Calculated properties

Formula & Symmetry & Functional & E$_{form}$ [eV/atom] \\
\hline
TiIn$_7$ & Fm$\bar{3}$m & DFT-HSE06 & 0.08 \\